Simulation summary

layered hexagonal MgMoN<sub>2</sub>, point defect Gd<sub>Mo</sub>, 1 in 8
functional: DFT (PBEsol)
lattice constant a: 2.957 Å
lattice constant c: 10.49 Å
mean distance from the doped site to its 6 nearest neighbours: 2.247 Å
change in volume per atom: 3.897 %